Calculated properties

crystal, symmetry, system, theory, remark, result
Ni₈Mg, I4/mmm, spins antiparallel between neighbouring (001) planes, DFT-r2SCAN, -, net magnetic moment 0.0 μB/atom
RuOsNa₂F₁₂, C2, -, DFT-r2SCAN, -, largest spin moment on one atom 2.284 μB
Al₅CuPtAg, P4mm, "[001] axis strained by +1.5%, remaining dimensions unchanged", DFT-HSE06, -, density of states within about 0.2 eV of the Fermi level 0.257 states/eV per atom
Ni₄Fe₅Si₃, Imm2, -, DFT-HSE06, -, calculated band gap 0.0 eV
Mg2Cd3S5, I-4m2, -, optB86b-vdW, -, calculated smallest direct gap 1.768 eV
Ru₃WZr₂Si₃, Amm2, -1.5% (001) biaxial strain, DFT-r2SCAN, -, lattice constant a 3.677 Å; lattice constant b 10.81 Å; lattice constant c 6.759 Å; density 9.317 g/cm³; mean distance to the nearest neighbour 2.518 Å; shortest distance from Si to its first shell of neighbours 2.371 Å
Au₂Cu₇, P3̄1m, -, EAM (force field), -, volume 13 Å³/atom
K4ThSe4, C2/m, -, DFT-PBEsol, -, lowest optical phonon at the zone centre (negative if imaginary) 58.01 cm⁻¹; mean electronic relative permittivity 4.072; long-wavelength refractive index (mean over directions) 2.018
C₂H₂N₂S₂, Pbca, at 4.5 GPa, HSE06+D3(BJ), "doubtful: the cells may differ in a second way, such as a distortion that only some of them made, so their differences needn't come from the stated change", calculated smallest direct gap 3.672 eV
WTa₂Hf₃N₆, P3m1, uniaxial [112̄0] strain of -3%, DFT-r2SCAN, -, reflectance at 589 nm 37.24 %; refractive index at 589 nm 2.957; extinction coefficient at 589 nm 1.786; refractive index at 193 nm 2.572; extinction coefficient at 193 nm 1.561
K2AlGaS4, C2, on the lattice of Rb2AlGaS4, DD-r2SCANH, -, calculated smallest direct gap 5.406 eV
Fr4CuBr3, Cmmm, -, PET-MAD-S 1.6+D3(BJ) (machine-learned potential), doubtful: it relaxed to a cell whose proportions differ from the given one's by over 8%; without LO-TO splitting, highest zone-center phonon frequency 84 cm-1
Y2InGaAl3N7, Cm, -, DFT-PBEsol, -, mean electron effective mass 0.26 m_e
CaPAsO₆, P312, same cell size and shape as CaSbAsO₆, revTPSS, -, calculated band gap 2.2 eV
Zn₂AuCdY₄, Pmm2, -, SOGGA, -, formation energy -0.5 eV/atom
Ti5In4, I4/mmm, -, DFT-PBEsol, -, lattice constant a 10.09 Å; lattice constant c 3.273 Å; density 6.965 g/cm³; mean distance to the nearest neighbour 2.836 Å
GaCa₂Te₄, P2₁/m, -, PET-OMAD-S (machine-learned potential), -, volume 29 Å³/atom
Zr₅HfS₆, P6̄2m, -, r2SCAN+D3(BJ), -, volume 19 Å³/atom
Cu₅Cr, P4/mmm, -, DFT-PBEsol, not the ground state; doubtful, density of states within about 0.2 eV of the Fermi level 0.543 states/eV per atom
NbTiCr₂N₄, P2/m, parallel spins, DFT-HSE06, -, largest spin moment on one atom 2.582 μB
Ni4Pt3, Imm2, on the lattice of Rh4Pt3, DFT-PBEsol, -, net magnetic moment 0.6 μB/atom
Mn₃TaZr₂, P4/mmm, "[001] axis strained by +1.6%, remaining dimensions unchanged", SevenNet-l3i5 (machine-learned potential), -, "energy relative to the unstrained cell 2.382 meV/atom; uniaxial stress, positive in tension 2.873 GPa"
Rh₂SrSiGe, Cm, -, DFT-PBEsol, -, formation energy -0.9 eV/atom
SrKSb, P4/nmm, -, DFT-r2SCAN, -, onset of strong absorption (10 per μm) 2.218 eV; reflectance at 589 nm 27.59 %; refractive index at 589 nm 3.172; extinction coefficient at 589 nm 0.344; refractive index at 193 nm 0.786; extinction coefficient at 193 nm 0.864